| Crystal | Space group | System | Theory | Remark | Result |
|---|---|---|---|---|---|
| ScTi2Ir9 | P4/mmm, #123 | neutral Ti(Sc) defect, 48-atom supercell | SOGGA11 | - | D(E) averaged from about 0.4 eV below to about 0.4 eV above EF 0.823 states/eV per atom |
| CaPd3Bi | Imma, #74 | - | HSEsol | - | D(E) averaged from about 0.4 eV below to about 0.4 eV above EF 0.306 states/eV per atom |
| VPd3Te8 | C2/m, #12 | - | DFT-PBEsol | not the ground state | D(E) averaged from about 0.4 eV below to about 0.4 eV above EF 0.576 states/eV per atom; spin polarization ratio near the Fermi energy 18.19 %; maximum local spin moment 1.618 μ_B |
| Ti2Ag | I4/mmm | Na substituting for Ti, 1 in 18 | r2SCAN+SOC | - | D(E) averaged from about 0.4 eV below to about 0.4 eV above EF 0.693 states/eV per atom |
| HfTa2SiGe | Pmc21, #26 | - | DFT-r2SCAN | - | D(E) averaged from about 0.4 eV below to about 0.4 eV above EF 0.281 states/eV per atom; G_VRH 120.7 GPa; isotropic Young's modulus in the Voigt–Reuss–Hill (VRH) scheme 299.2 GPa; formation energy referenced to the P4/mbm phases of HfTa2Si2 and HfTa2Ge2 1.306 meV atom⁻¹; isotropic Poisson ratio (VRH) 0.240; longitudinal wave velocity of the polycrystalline aggregate 5.249 km s⁻¹ |
| Ba2Pd6AuB | R-3m, #166 | neutral V(B) defect, 40-atom supercell | DFT-r2SCAN | - | D(E) averaged from about 0.4 eV below to about 0.4 eV above EF 0.346 states/eV per atom |
| Nb2MoAl3N6 | P3m1 | - | optPBE-vdW | - | D(E) averaged from about 0.4 eV below to about 0.4 eV above EF 0.498 states/eV per atom |
| Ti3W5 | C2/m, #12 | neutral V(W) defect (next to 2 Ti and 12 W), 24-atom supercell | HISS | - | D(E) averaged from about 0.4 eV below to about 0.4 eV above EF 0.761 states/eV per atom |
| ZrTa5Mo6 | C2/m, #12 | neutral Ta(Mo) defect (14-fold site), 24-atom supercell | DFT-r2SCAN | - | D(E) averaged from about 0.4 eV below to about 0.4 eV above EF 0.907 states/eV per atom |
| Ca2Rh3NiGa4 | P-4m2, #115 | neutral V(Ga) defect (site 2 of 3), 30-atom supercell | DFT-PBEsol | - | D(E) averaged from about 0.4 eV below to about 0.4 eV above EF 0.435 states/eV per atom |
| Pb3Sn2HgTe6 | Pm, #6 | neutral V(Sn) defect (site 1 of 2), 24-atom supercell | HSE12 | - | D(E) averaged from about 0.4 eV below to about 0.4 eV above EF 0.281 states/eV per atom |
| hexagonal TiB2 | - | Sn(Ti) defect, 1 in every 8 substituted | DFT-HSE06 | - | D(E) averaged from about 0.4 eV below to about 0.4 eV above EF 0.138 states/eV per atom |
| Mg14CuBi | P-6m2, #187 | - | HSE12s | - | D(E) averaged from about 0.4 eV below to about 0.4 eV above EF 0.352 states/eV per atom |
| Co7Pd2Ni | P3m1 | Cu substituting for Co (site 4 of 7), 14.3% Cu | DFT (LDA) | - | D(E) averaged from about 0.4 eV below to about 0.4 eV above EF 0.970 states/eV per atom; spin polarization ratio near the Fermi energy -60.09 %; M_tot per cell 11.28 μ_B; maximum local spin moment 1.812 μ_B |
| BaMgAgGa | R3m, #160 | neutral V(Ag) defect, 32-atom supercell | DFT-HSE06 | - | D(E) averaged from about 0.4 eV below to about 0.4 eV above EF 0.504 states/eV per atom |
| TiNbWAl5 | P4/mmm, #123 | Ta(W) defect, 1 in every 4 substituted | HISS | - | D(E) averaged from about 0.4 eV below to about 0.4 eV above EF 0.305 states/eV per atom |
| Nb2MoCN2 | P3m1 | - | DFT-r2SCAN | - | D(E) averaged from about 0.4 eV below to about 0.4 eV above EF 0.203 states/eV per atom |
| Hf2TiNi | P4/mmm, #123 | - | optB88-vdW | - | D(E) averaged from about 0.4 eV below to about 0.4 eV above EF 1.066 states/eV per atom |
| Ti5IrGa2 | I4/mmm, #139 | - | r2SCAN+SOC | - | D(E) averaged from about 0.4 eV below to about 0.4 eV above EF 0.773 states/eV per atom |
| La2Sb | Pnma | - | r2SCAN+D4+SOC | - | D(E) averaged from about 0.4 eV below to about 0.4 eV above EF 1.025 states/eV per atom |
| rutile VO2 | P42/mnm | - | WC | - | D(E) averaged from about 0.4 eV below to about 0.4 eV above EF 0.505 states/eV per atom; spin polarization ratio near the Fermi energy 81.51 %; maximum local spin moment 0.812 μ_B |
| NbCo7 | Fm-3m, #225 | neutral V(Nb) defect, 32-atom supercell | DFT-r2SCAN | - | D(E) averaged from about 0.4 eV below to about 0.4 eV above EF 0.791 states/eV per atom; spin polarization ratio near the Fermi energy -60.16 %; M_tot per cell 43 μ_B; maximum local spin moment 2.063 μ_B |
| Cu6NbWTe8 | P-4m2, #115 | neutral V(Cu) defect (site 2 of 3), 32-atom supercell | DFT-r2SCAN | - | D(E) averaged from about 0.4 eV below to about 0.4 eV above EF 0.428 states/eV per atom |
| HfCoSi | Pnma, #62 | neutral Co(i) defect, 24-atom supercell | r2SCAN-L | - | D(E) averaged from about 0.4 eV below to about 0.4 eV above EF 0.601 states/eV per atom |
| U3Si | I4/mcm, #140 | - | TM | - | D(E) averaged from about 0.4 eV below to about 0.4 eV above EF 2.130 states/eV per atom |
| La6Au3Cd2Cu10Sn9 | P2, #3 | long dopant–dopant distance | r2SCAN+SOC | - | D(E) averaged from about 0.4 eV below to about 0.4 eV above EF 0.420 states/eV per atom |
| Ti5Ta5Si6 | Amm2, #38 | - | r2SCAN+SOC | - | D(E) averaged from about 0.4 eV below to about 0.4 eV above EF 0.663 states/eV per atom |
| CaMn3V4O12 | Im-3 | - | DFT-PBEsol | - | D(E) averaged from about 0.4 eV below to about 0.4 eV above EF 0.495 states/eV per atom; spin polarization ratio near the Fermi energy 46.28 %; maximum local spin moment 3.603 μ_B |
| Hf2WTiO8 | Pm | Nb substituting for Hf (site 1 of 2), 1 in 4 | DFT-PBEsol | - | D(E) averaged from about 0.4 eV below to about 0.4 eV above EF 0.436 states/eV per atom; spin polarization ratio near the Fermi energy 16.93 %; M_tot per cell 1.476 μ_B |
| Ta3Cu2 | Fmmm, #69 | - | DFT-r2SCAN | - | D(E) averaged from about 0.4 eV below to about 0.4 eV above EF 0.537 states/eV per atom |
| Mo5B2P | I4/mcm | Ta substituting for Mo (site 3 of 3), 10% Ta | DFT-HSE06 | - | D(E) averaged from about 0.4 eV below to about 0.4 eV above EF 0.488 states/eV per atom |
| post-perovskite CaRuO3 | - | - | DFT-PBEsol | - | D(E) averaged from about 0.4 eV below to about 0.4 eV above EF 0.692 states/eV per atom |